DFT results

Compound	Space group	Case	Theory	Result
CuLi3S2	I-42d, #122	Ni dopant on a Cu site	the study of a defect in DD-RSH-CAM (in r2SCAN's lattice)	defect's donor level by DD-RSH-CAM, below the conduction-band bottom 1.88 eV; defect's deepest level by DD-RSH-CAM, from the nearer band edge 1.88 eV
Cd3Cl2Te2	Amm2, #38	missing Cl atom	the study of a defect in DD-RSH-CAM (with r2SCAN+rVV10's lattice and size correction)	defect's donor level by DD-RSH-CAM, below the conduction-band bottom 0.71 eV; defect's acceptor level by DD-RSH-CAM, above the valence-band top 1.88 eV; distance of the anion vacancy's deepest level from a band edge, by DD-RSH-CAM 0.71 eV
Ag2BaS4Si	I-42m, #121	missing S atom	the study of a defect in DD-RSH-CAM (with r2SCAN+rVV10's lattice and size correction)	defect's donor level by DD-RSH-CAM, below the conduction-band bottom 2.20 eV; defect's acceptor level by DD-RSH-CAM, above the valence-band top 2.49 eV; distance of the anion vacancy's deepest level from a band edge, by DD-RSH-CAM 0.39 eV
CsBa2AgHg2Te2Se2F2	Cm	F vacancy	the study of a defect in DD-RSH-CAM (with r2SCAN+rVV10's lattice and size correction)	defect's donor level by DD-RSH-CAM, below the conduction-band bottom 0.68 eV; defect's acceptor level by DD-RSH-CAM, above the valence-band top 1.89 eV; distance of the anion vacancy's deepest level from a band edge, by DD-RSH-CAM 0.68 eV
GaAsSe	P3m1	interstitial H	the study of a defect in DD-RSH-CAM (with r2SCAN+rVV10's lattice and size correction)	defect's donor level by DD-RSH-CAM, below the conduction-band bottom 0.70 eV; defect's acceptor level by DD-RSH-CAM, above the valence-band top 0.36 eV; defect's deepest level by DD-RSH-CAM, from the nearer band edge 0.36 eV; formation energy of interstitial H⁺ at the valence-band top, from H2 gas, by DD-RSH-CAM 1.35 eV
Ag2GeMgSe4	I-4, #82	missing Se atom	the study of a defect in DD-RSH-CAM (with r2SCAN+rVV10's lattice and size correction)	defect's donor level by DD-RSH-CAM, below the conduction-band bottom 1.59 eV; defect's acceptor level by DD-RSH-CAM, above the valence-band top 2.12 eV; distance of the anion vacancy's deepest level from a band edge, by DD-RSH-CAM 0.70 eV
stannite Cu2Se4SiZn	-	H interstitial	the study of a defect in DD-RSH-CAM (with r2SCAN's lattice and size correction)	defect's donor level by DD-RSH-CAM, below the conduction-band bottom 1.03 eV; defect's acceptor level by DD-RSH-CAM, above the valence-band top 1.16 eV; defect's deepest level by DD-RSH-CAM, from the nearer band edge 1.03 eV; formation energy of interstitial H⁺ at the valence-band top, from H2 gas, by DD-RSH-CAM 1.01 eV
KO10Tl7U2	P1, #1	N dopant on an O site	the study of a defect in DD-RSH-CAM (on r2SCAN's structures)	defect's donor level by DD-RSH-CAM, below the conduction-band bottom 2.03 eV; defect's acceptor level by DD-RSH-CAM, above the valence-band top 1.22 eV; defect's deepest level by DD-RSH-CAM, from the nearer band edge 1.22 eV
RbCu3S2	P-3m1	Ni on Cu's site	the study of a defect in DD-RSH-CAM (with r2SCAN's lattice and size correction)	defect's donor level by DD-RSH-CAM, below the conduction-band bottom 2.27 eV; defect's deepest level by DD-RSH-CAM, from the nearer band edge 1.67 eV
orpiment (As2S3)	-	P dopant on a S site	the study of a defect in DD-RSH-CAM (with r2SCAN+rVV10's lattice and size correction)	defect's donor level by DD-RSH-CAM, below the conduction-band bottom 1.75 eV; defect's acceptor level by DD-RSH-CAM, above the valence-band top 1.81 eV; defect's deepest level by DD-RSH-CAM, from the nearer band edge 1.38 eV
Cd2GeSiP4	I-4	Pb on Cd's site	the study of a defect in DD-RSH-CAM (with r2SCAN's lattice and size correction)	defect's donor level by DD-RSH-CAM, below the conduction-band bottom 1.08 eV; defect's deepest level by DD-RSH-CAM, from the nearer band edge 1.04 eV
AgZn2AlTe4	I-42m	Te vacancy	the study of a defect in DD-RSH-CAM (with r2SCAN's lattice and size correction)	defect's donor level by DD-RSH-CAM, below the conduction-band bottom 1.59 eV; defect's acceptor level by DD-RSH-CAM, above the valence-band top 1.87 eV; distance of the anion vacancy's deepest level from a band edge, by DD-RSH-CAM 0.87 eV
Ca3PbS4	I-43m, #217	P dopant on a S site	the study of a defect in DD-RSH-CAM (with r2SCAN's lattice and size correction)	defect's donor level by DD-RSH-CAM, below the conduction-band bottom 3.04 eV; defect's acceptor level by DD-RSH-CAM, above the valence-band top 0.85 eV; defect's deepest level by DD-RSH-CAM, from the nearer band edge 0.85 eV
AgGaTe4Zn2	I-42m, #121	H interstitial	the study of a defect in DD-RSH-CAM (with r2SCAN's lattice and size correction)	defect's donor level by DD-RSH-CAM, below the conduction-band bottom 0.96 eV; defect's acceptor level by DD-RSH-CAM, above the valence-band top 1.11 eV; defect's deepest level by DD-RSH-CAM, from the nearer band edge 0.96 eV; formation energy of interstitial H⁺ at the valence-band top, from H2 gas, by DD-RSH-CAM 0.96 eV
B4GeO7	Pmn21, #31	N dopant on an O site	the study of a defect in DD-RSH-CAM (with r2SCAN's lattice and size correction)	defect's donor level by DD-RSH-CAM, below the conduction-band bottom 4.65 eV; defect's acceptor level by DD-RSH-CAM, above the valence-band top 2.33 eV; defect's deepest level by DD-RSH-CAM, from the nearer band edge 2.33 eV
chalcopyrite AlCuS2	-	Ni dopant on a Cu site	the study of a defect in DD-RSH-CAM (with r2SCAN's lattice and size correction)	defect's donor level by DD-RSH-CAM, below the conduction-band bottom 1.79 eV